formula	symmetry	system	functional	result
rhombohedral Bi₂Po₃	R3̄m	-	r2SCAN+rVV10	E_form -0.16 eV per atom
monoclinic Rb₂Mn₃O₄	C2/c	-	the RPA on the spins' coupling (on r2SCAN+U's orbitals)	FM stabilisation energy in the random-phase approximation (RPA) -132 meV per magnetic atom
HfTa3Ga2	Fmm2	(100) surface	DFT (r2SCAN)	surface formation energy 2.62 J/m^2
tetragonal Cd₃BeTe₄	I4̄2m	-	r2SCAN+rVV10	mass density 5.73 g cm⁻³; energy above the convex hull of competing phases 15 meV per atom; cohesive energy 2.72 eV per atom
orthorhombic InGaSeS₂	Cmc2₁	-	HSE06+D3	E_form -0.75 eV per atom
monoclinic Y₂OsGa₃	Cm	double counting: fixed, bands: pbesol, kelvin: 600	PBEsol+DMFT at 600 K with a fixed double counting	spectral weight on magnetic ions normalised to the total at the poorer edge of the DMFT energy gap, assigned 0 if there is no gap or a broad band sets it 0.00 %
hexagonal Ho₅Ni₁₉P₁₂	P6̄2m	-	DFT (r2SCAN)	mass density 8.33 g cm⁻³; energy above the convex hull of competing phases 7 meV per atom; total DOS at the Fermi energy 0.57 per eV per atom
CdGaSbS	R3m	-	DFT (r2SCAN)	mass density 5.13 g cm⁻³; cohesive energy 2.86 eV per atom
MgCrO4	Cmcm	(011) surface, no spin	DFT (r2SCAN)	surface formation energy 0.55 J/m^2
CsSc(SeO4)2	P-3	-	hybrid DFT (HSE06)	computed direct gap Eg^dir 6.39 eV
monoclinic MnFe₃Al	P2₁/c	-	DFT (r2SCAN)	volume 12.6 Å^3/atom
orthorhombic Sr₂Ag₂O₅	Pna2₁	-	r2SCAN+U+rVV10	mass density 5.62 g cm⁻³; energy above the convex hull of competing phases 46 meV per atom